Simulation summary

crystal  space group  system  lab value  theory  result
VOF$_{2}$  #34  nitrogen at the oxygen position (N$_{\mathrm{O}}$), site fraction 1/8  -  DFT-r2SCAN  unit cell dimension a 5.343 Å; unit-cell parameter b 7.371 Å; c-axis length 5.154 Å; mean dopant–nearest-neighbour distance 1.557 Å; relative variation of the volume per atom -1.366 %
ZrTaIr$_{2}$Si$_{2}$  #11  -  -  DFT-r2SCAN  unit cell dimension a 6.482 Å; unit-cell parameter b 3.872 Å; c-axis length 7.324 Å
Zr$_{2}$GaSb$_{3}$  #115  tungsten at the zirconium position (W$_{\mathrm{Zr}}$), site fraction 1/8  -  DFT-r2SCAN  unit cell dimension a 3.908 Å; c-axis length 8.683 Å; mean distance between the dopant and its 9 nearest neighbours 2.917 Å; relative variation of the volume per atom -2.176 %
Ba$_{3}$Ga$_{4}$Si$_{2}$  #12  -  -  DFT-r2SCAN  unit cell dimension a 12.69 Å; unit-cell parameter b 4.308 Å; c-axis length 9.044 Å; density 5.018 g/cm3; avg. NN distance r$_{NN}$ 2.833 Å; conventional-cell β 91.25 degrees
Sr$_{4}$As$_{2}$Te  #141  selenium at the arsenic position (Se$_{\mathrm{As}}$), site fraction 1/8  -  DFT-r2SCAN  unit cell dimension a 9.352 Å; c-axis length 13.29 Å; mean distance between the dopant and its 6 nearest neighbours 3.166 Å; relative variation of the volume per atom -0.347 %
Pd$_{5}$HgP  #123  zinc at the mercury position (Zn$_{\mathrm{Hg}}$), site fraction 1/4  -  DFT-r2SCAN  unit cell dimension a 3.931 Å; c-axis length 6.991 Å; mean distance between the dopant and its 12 nearest neighbours 2.800 Å; relative variation of the volume per atom -1.427 %
4Hc-TaSe$_{2}$  #186  silicon at the selenium position (Si$_{\mathrm{Se}}$) (site 2 of 4), 3.12% Si-doped  -  r²SCAN+rVV10  unit cell dimension a 3.473 Å; c-axis length 25.64 Å; mean distance between the dopant and its 3 nearest neighbours 2.506 Å; relative variation of the volume per atom 0.689 %
Sc$_{3}$Pt$_{2}$Ga  #71  -  -  DFT-r2SCAN  unit cell dimension a 3.525 Å; unit-cell parameter b 4.358 Å; c-axis length 14.66 Å; density 8.769 g/cm3; avg. NN distance r$_{NN}$ 2.718 Å; average distance from Ga to its 12 nearest neighbors 2.971 Å
BaSe$_{2}$O$_{5}$  #15  -  -  HSE06+D3  unit cell dimension a 14.92 Å; unit-cell parameter b 4.848 Å; c-axis length 9.289 Å; density 4.668 g/cm3; avg. NN distance r$_{NN}$ 1.830 Å; conventional-cell β 127.4 degrees
Mg$_{2}$RhAu  #123  -  -  DFT-r2SCAN  unit cell dimension a 3.239 Å; c-axis length 6.069 Å; density 9.088 g/cm3; avg. NN distance r$_{NN}$ 2.722 Å; shortest interatomic distance 2.695 Å
V3Cr4  R-3  Mn substituting for Cr (next to 8 Cr), 1 in 16  -  DFT-r2SCAN  unit cell dimension a 10.79 Å; c-axis length 4.991 Å; mean distance between the dopant and its 8 nearest neighbours 2.475 Å; relative variation of the volume per atom -0.282 %
ZrTi$_{2}$SnS$_{8}$  #156  selenium at the sulfur position (Se$_{\mathrm{S}}$) (site 2 of 8), site fraction 1/24  -  r²SCAN+D3(BJ)  unit cell dimension a 3.552 Å; c-axis length 23.50 Å; mean distance between the dopant and its 3 nearest neighbours 2.660 Å; relative variation of the volume per atom 0.591 %
Ba3SrO4  Cmmm  S substituting for O (next to 4 Ba and 2 Sr), 25% S  -  DFT-HSE06  unit cell dimension a 7.962 Å; unit-cell parameter b 11.90 Å; c-axis length 3.928 Å; mean distance between the dopant and its 6 nearest neighbours 2.995 Å; relative variation of the volume per atom 15.32 %
B1 InP  -  silver at the indium position (Ag$_{\mathrm{In}}$), site fraction 1/16  -  DFT-r2SCAN  unit cell dimension a 5.488 Å; mean distance between the dopant and its 6 nearest neighbours 2.688 Å; relative variation of the volume per atom -0.242 %
CdZnSeTe  #160  -  -  DFT-HSE06  unit cell dimension a 4.323 Å; c-axis length 21.52 Å
Rb$_{2}$SbSnH  #11  -  -  DFT-HSE06  unit cell dimension a 7.204 Å; unit-cell parameter b 4.462 Å; c-axis length 11.35 Å; density 3.847 g/cm3; avg. NN distance r$_{NN}$ 2.497 Å; conventional-cell β 102.5 degrees
Au$_{3}$Cu  #221  gallium at the copper position (Ga$_{\mathrm{Cu}}$), 12.5% Ga-doped  -  DFT-r2SCAN  unit cell dimension a 4.021 Å; mean distance between the dopant and its 12 nearest neighbours 2.865 Å; relative variation of the volume per atom 0.853 %
CdZn$_{2}$P$_{2}$  #12  -  -  DFT-r2SCAN  unit cell dimension a 6.857 Å; unit-cell parameter b 3.962 Å; c-axis length 6.696 Å; density 5.570 g/cm3; avg. NN distance r$_{NN}$ 2.501 Å; average distance from Cd to its 6 nearest neighbors 2.845 Å
CsPbBr3  Cmcm  -  -  DFT-r2SCAN  unit cell dimension a 4.511 Å; unit-cell parameter b 14.88 Å; c-axis length 11.59 Å
GeP  #166  -  GeP (tetragonal high-pressure phase (distorted NaCl), quenched, I4mm): density 4.9 g/cm³ (X-ray density)  r²SCAN+D3(BJ)  unit cell dimension a 3.621 Å; c-axis length 22.92 Å; density 3.965 g/cm3; avg. NN distance r$_{NN}$ 2.336 Å; avg. interlayer spacing 7.641 Å
scheelite-type KRuO$_{4}$  -  -  a = 5.61, c = 12.99 Å (scheelite), density 3.32 g/cm³  DFT-r2SCAN  unit cell dimension a 5.636 Å; c-axis length 12.65 Å; density 3.373 g/cm3; avg. NN distance r$_{NN}$ 1.902 Å; shortest interatomic distance 1.725 Å
D019 Ti$_{3}$Sn  #194  silver at the tin position (Ag$_{\mathrm{Sn}}$), 16.7% Ag-doped  -  DFT-r2SCAN  unit cell dimension a 5.864 Å; c-axis length 4.753 Å; mean distance between the dopant and its 12 nearest neighbours 2.919 Å; relative variation of the volume per atom -0.768 %
Ga3Al2P2Sb3  R3m  -  -  DFT-r2SCAN  unit cell dimension a 4.156 Å; c-axis length 51.02 Å
damiaoite (PtIn$_{2}$)  -  silicon at the platinum position (Si$_{\mathrm{Pt}}$), 6.25% Si-doped  -  DFT-r2SCAN  unit cell dimension a 6.412 Å; mean distance between the dopant and its 8 nearest neighbours 2.843 Å; relative variation of the volume per atom 0.372 %